DFT results

compound	symmetry	theory	computed minimum direct band gap [eV]
Ba₂Mg₂AsSbF₂	P4mm	DFT-PBEsol	1.093
K₂NiH₄	I4/mmm	mTASK	3.232